Crystal & Symmetry & Method & Vacuum-level shift from one side of a freestanding layer to the other [eV] \\
\hline
Ba2Pb2As2O & R-3m & vdW-DF3-opt2 & 0.00 \\